Calculated properties

Calculations on Ga$_2$AgPt$_2$ (P4/mbm, #127) with DFT-r2SCAN yield a principal component of the electric field gradient at the silver site of 8.14 ×10²¹ V/m², a η of the EFG at Ag of 0.00, a principal component of the electric field gradient at the gallium site of -6.60 ×10²¹ V/m², a η of the EFG at Ga of 0.63, a magnitude of the Ga quadrupole coupling constant of 27.3 MHz and a highest-frequency Ga NQR line of 14.5 MHz.
With r2SCAN+rVV10, we obtain for ordered LiBaSb$_{0.5}$P$_{0.5}$ (P$\bar{6}$m2, #187) an E$_{hull}$ of 27 meV atom⁻¹, an atomisation energy per atom of 3.44 eV per atom, a mass per unit volume of 4.29 g/cm^3 and a heat of formation with spin-orbit effects included of -1.106 eV per atom.